Simulation summary

ZnTe (space group R-3m, no. 166) by r2SCAN+rVV10 → mean Bader charge on zinc atoms 0.58 e, mean Bader charge on tellurium atoms -0.58 e
MgCdInCl5 (space group C2/c, no. 15) by r2SCAN+rVV10 → mean Bader charge on magnesium atoms 1.75 e, mean Bader charge on cadmium atoms 1.18 e, mean Bader charge on indium atoms 0.82 e, mean Bader charge on chlorine atoms -0.75 e
BiZnVO5 (space group P21/c) by r2SCAN → mean Bader charge on bismuth atoms 1.98 e, mean Bader charge on zinc atoms 1.43 e, mean Bader charge on vanadium atoms 2.25 e, mean Bader charge on oxygen atoms -1.13 e
LiAl(IO3)4 (space group P-1, no. 2) by r2SCAN+rVV10 → mean Bader charge on lithium atoms 0.91 e, mean Bader charge on aluminum atoms 2.61 e, mean Bader charge on iodine atoms 2.75 e, mean Bader charge on oxygen atoms -1.21 e
CaLaCuTeSe2 (space group Cmcm) by r2SCAN+rVV10 → mean Bader charge on calcium atoms 1.51 e, mean Bader charge on lanthanum atoms 1.78 e, mean Bader charge on copper atoms 0.18 e, mean Bader charge on tellurium atoms -1.07 e, mean Bader charge on selenium atoms -1.20 e
LiPSe2 (space group Cc) by r2SCAN → mean Bader charge on lithium atoms 0.90 e, mean Bader charge on phosphorus atoms 0.35 e, mean Bader charge on selenium atoms -0.63 e
Fr5PdO2Se (space group P4/mmm, no. 123) by r2SCAN+rVV10 → mean Bader charge on francium atoms 0.77 e, mean Bader charge on palladium atoms 0.03 e, mean Bader charge on oxygen atoms -1.20 e, mean Bader charge on selenium atoms -1.46 e
FeGaGe (space group Fddd) by r2SCAN → mean Bader charge on iron atoms -0.02 e, mean Bader charge on gallium atoms 0.14 e, mean Bader charge on germanium atoms -0.13 e
Cs2SiTeSe2 (space group C2/m, no. 12) by r2SCAN+rVV10 → mean Bader charge on cesium atoms 0.79 e, mean Bader charge on silicon atoms 1.82 e, mean Bader charge on tellurium atoms -0.90 e, mean Bader charge on selenium atoms -1.26 e
Y4Rh3Ga16 (space group P4/mmm) by r2SCAN → mean Bader charge on yttrium atoms 1.56 e, mean Bader charge on rhodium atoms -1.05 e, mean Bader charge on gallium atoms -0.19 e
La4IrPt2 (space group C2/m, no. 12) by r2SCAN → mean Bader charge on lanthanum atoms 1.32 e, mean Bader charge on iridium atoms -1.88 e, mean Bader charge on platinum atoms -1.70 e
Sc4Ru2GaSn (space group R-3m) by r2SCAN → mean Bader charge on scandium atoms 1.48 e, mean Bader charge on ruthenium atoms -1.81 e, mean Bader charge on gallium atoms -1.12 e, mean Bader charge on tin atoms -1.19 e
La12Co5Rh (space group C2/m, no. 12) by r2SCAN+rVV10 → mean Bader charge on lanthanum atoms 0.78 e, mean Bader charge on cobalt atoms -1.53 e, mean Bader charge on rhodium atoms -1.73 e
Mg2Ni5GeB2 (space group P4/mbm, no. 127) by r2SCAN → mean Bader charge on magnesium atoms 1.63 e, mean Bader charge on nickel atoms -0.42 e, mean Bader charge on germanium atoms -0.18 e, mean Bader charge on boron atoms -0.48 e
Hf2ZrNiPd3As4 (space group Pm, no. 6) by r2SCAN → mean Bader charge on hafnium atoms 1.74 e, mean Bader charge on zirconium atoms 1.63 e, mean Bader charge on nickel atoms -0.17 e, mean Bader charge on palladium atoms -0.48 e, mean Bader charge on arsenic atoms -0.88 e
Sc3CuZn3 (space group Imm2, no. 44) by r2SCAN → mean Bader charge on scandium atoms 1.44 e, mean Bader charge on copper atoms -0.99 e, mean Bader charge on zinc atoms -1.11 e